DFT results

gas-phase reaction Ge(NHMe)4 → GeH(NHMe)3 + HN=CH2; ωB97M-V//PBE0-D3(BJ) (remark: not checked against measurements); Δ‡H at 298 K (one step): 308.0 kJ/mol; Δ‡G (one step, 298 K, 1 bar): 311 kJ/mol; Δ‡G (one step, 500 K, 1 bar): 313 kJ/mol; Δ‡G (one step, 700 K, 1 bar): 315 kJ/mol
gas-phase reaction MoO2Cl2 + H2 → MoO2HCl + HCl; CCSD(T)//PBE0-D3(BJ) (remark: not checked against measurements); enthalpy of activation, ΔH‡, at T = 298 K for a single step, with separated reactants as the zero of enthalpy: 145.6 kJ/mol
the gas-phase ligand exchange Ni(CH2CHCH2)Cp + Zn(C2H5)2 → Ni(C2H5)Cp + Zn(CH2CHCH2)(C2H5); PBE0-D3(BJ)//ωB97X-D3(BJ) (remark: not checked against measurements; the saddle lies below the separated products); Δ‡H at 298 K (singlet PES, referenced to separated reactants): 6.2 kJ/mol
the gas-phase reaction Al(CH3CH(CH2)CH3)2(N(CH3)2) → Al(CH3CH(CH2)CH3)(N(CH3)2)(CH3) + CH3CHCH2; r²SCAN+rVV10//PBE0-D3(BJ) (remark: the same calculation in ωB97M-V missed its lab check on main-group barriers); one-step enthalpy of activation, 298 K: 154.3 kJ/mol
Zn(C2H5)2 + Si2H6 → Zn(C2H5)(SiH3) + SiH3CH2CH3 (silylation, gas phase); PBE0-D3(BJ)//ωB97X-D3(BJ) (remark: not checked against measurements); Δ‡H at 298 K (singlet PES, referenced to separated reactants): 120.4 kJ/mol
the gas-phase oxidative addition Ir(C2H4)Cp + CH3CH2I → Ir(C2H4)(C2H5)CpI; PBE0-D3(BJ)//ωB97X-D3(BJ) (remark: the same calculation in ωB97M-V missed its lab check on activation energies; backside and radical paths weren't searched); Δ‡H at 298 K (singlet PES, referenced to separated reactants): 1.2 kJ/mol
oxidative addition RhCl(CO)(g) + SiH2Cl2(g) → Rh(SiH2Cl)Cl2(CO)(g); PW6B95-D3(BJ)//ωB97X-D3(BJ) (remark: the same calculation in ωB97M-V missed its lab check on activation energies); activation enthalpy at 298 K relative to the separated reactants on the triplet surface: 34.9 kJ/mol
gas-phase oxidative addition WCp2 + NH3 → WH(NH2)Cp2; PBE0-D3(BJ)//ωB97X-D3(BJ) (remark: the same calculation in ωB97M-V missed its lab check on activation energies; strong spin-orbit coupling is left out); Δ‡H at 298 K (singlet PES, referenced to separated reactants): 26.9 kJ/mol
gas-phase reaction MoH2Cp2 + Si(OH)(NH2)3 → MoH2(OSi(NH2)3)Cp + CpH, second reactant: a molecular model of a silanol on nitride; surface modeled: silicon nitride; ωB97M-V//ωB97X-D3(BJ) (remark: not checked against measurements); Δ‡H at 298 K (singlet PES, referenced to separated reactants): 165.8 kJ/mol
the gas-phase reaction HfCpCl3 + Si(OH)(NH2)3 → Hf(OSi(NH2)3)CpCl2 + HCl, second reactant: a molecular model of a silanol on nitride; surface modeled: silicon nitride; PBE0-D3(BJ)//ωB97X-D3(BJ) (remark: not checked against measurements; the saddle lies below the separated products; another of the model's groups binds in the highest saddle, which may lie too low); Δ‡H at 298 K (singlet PES, referenced to separated reactants): -32.8 kJ/mol
gas-phase reaction Ir(hfac)(CO)2 + H2 → IrH(CO)2 + Hhfac, hfac: hexafluoroacetylacetonato; CCSD(T)//ωB97M-V (remark: not checked against measurements; the saddle lies below the separated products; oxidative addition wasn't searched); enthalpy of activation, ΔH‡, at T = 298 K for a single step, with separated reactants as the zero of enthalpy: 116.2 kJ/mol
gas-phase reaction SiHMe3 + H2O → SiHMe2(OH) + CH4; ωB97M(2)//PBE0-D3(BJ) (remark: not checked against measurements; the barrier from the reactants' complex may be much higher); enthalpy of activation, ΔH‡, at T = 298 K for a single step, with separated reactants as the zero of enthalpy: 196.4 kJ/mol
gas-phase reaction Al(dmap)I2 → Al(CH3)I2 + CH3N(CH3)CH2CHO, dmap: 1-dimethylamino-2-propoxide; rev-vdW-DF2//PBE0-D3(BJ) (remark: the same calculation in ωB97M-V missed its lab check on main-group barriers; the saddle lies below the separated products); one-step enthalpy of activation, 298 K: 255.7 kJ/mol
gas-phase reaction Ti(NMe2)4 + HF → TiF(NMe2)3 + HNMe2; r²SCAN-D4//PBE0-D3(BJ) (remark: not checked against measurements; the reactants first form a complex; the barrier from the reactants' complex may be much higher); enthalpy of activation, ΔH‡, at T = 298 K for a single step, with separated reactants as the zero of enthalpy: -51.8 kJ/mol
the gas-phase reaction Si(NMe2)3(NEtMe) → Si(NHMe)(NMe2)3 + C2H4; PBE0-D3(BJ) (remark: not checked against measurements); Δ‡H at 298 K (one step): 279.2 kJ/mol; Δ‡S (one step, 298 K, 1 bar): -8 J/(mol K)
gas-phase reaction Ni(dmamp)2 + H2 → NiH(dmamp) + Hdmamp, dmamp: 1-dimethylamino-2-methyl-2-propoxo; r²SCAN-D4//PBE0-D3(BJ) (remark: not checked against measurements; the saddle lies below the separated products; a ground state's spin is unsure; the program warned about an electronic state; the products need a change of spin; oxidative addition wasn't searched); enthalpy of activation, ΔH‡, at T = 298 K for a single step, with separated reactants as the zero of enthalpy: 122.6 kJ/mol
oxidative addition Ir(CH2CHCH2)(CO)2(g) + SiH2Cl2(g) → Ir(CH2CHCH2)(SiH2Cl)Cl(CO)2(g); r²SCAN-D4//ωB97X-D3(BJ) (remark: the same calculation in ωB97M-V missed its lab check on activation energies); Δ‡H at 298 K (singlet PES, referenced to separated reactants): 55.9 kJ/mol
gas-phase reaction Al(CH3CH2CH2CH2)(CH3)2 → AlH(CH3)2 + CH3CH2CHCH2; r²SCAN+rVV10//PBE0-D3(BJ) (remark: the same calculation in ωB97M-V missed its lab check on main-group barriers; the saddle lies below the separated products); one-step enthalpy of activation, 298 K: 100.8 kJ/mol
gas-phase abstraction Ru(C2H5)Cp(CO)2 + NH2 → Ru(CH3CH)Cp(CO)2 + NH3; r²SCAN-D4//ωB97X-D3(BJ) (remark: the same calculation in ωB97M-V missed its lab check on activation energies); activation enthalpy ΔH‡ at 298 K for the doublet pathway from isolated reactants: -14.5 kJ/mol
gas-phase reaction HfCpCl3 + Si(OCH3)(OSiH3)3 → Hf(CH3O)CpCl2 + SiCl(OSiH3)3, second reactant: a molecular model of a methoxy group; surface modeled: silica; PBE0-D3(BJ)//ωB97X-D3(BJ) (remark: not checked against measurements; another of the model's groups binds in the highest saddle, which may lie too low); Δ‡H at 298 K (singlet PES, referenced to separated reactants): 34.9 kJ/mol
gas-phase reaction Ba(NEtMe)2 → BaH(NEtMe) + MeN=CHMe; r²SCAN-D4//PBE0-D3(BJ) (remark: not checked against measurements; the saddle lies below the separated products); Δ‡H at 298 K (one step): 89.5 kJ/mol
gas-phase reaction Mg(OtBu)2 + H2O → Mg(OH)(OtBu) + tBuOH; ωB97M(2)//PBE0-D3(BJ) (remark: not checked against measurements; the saddle lies below the separated products; the reactants first form a complex; the barrier from the reactants' complex may be much higher); enthalpy of activation, ΔH‡, at T = 298 K for a single step, with separated reactants as the zero of enthalpy: -79.9 kJ/mol
the gas-phase reaction PH2(CF3) → PH + CHF3; ωB97M(2)//ωB97M-V (remark: not checked against measurements; the program warned about an electronic state; the products need a change of spin); Δ‡H at 298 K (one step): 307.6 kJ/mol
gas-phase reaction GeEt2 → GeHEt + C2H4; CCSD(T)//PBE0-D3(BJ) (remark: not checked against measurements; the saddle lies below the separated products); Δ‡H at 298 K (one step): 67.6 kJ/mol